Simulation summary

Os on Zr's site in monoclinic ZrO2 [P21/c] (charge 0, spin 1, about C1 symmetry, nucleus: Zr with 7 O at 2.06 to 2.33 Å, 3.36 Å from the atom with the most spin) was studied in r2SCAN on HSE06 geometries (remark: hardly checked against measurements for such a metal; the isotropic part is numerically unsure by about 3 MHz; the isotropic part lacks core polarization; in a test radical the isotropic part was over 25% off the all-electron value), where its a$_{iso}$(⁹¹Zr) equals -8.16 MHz.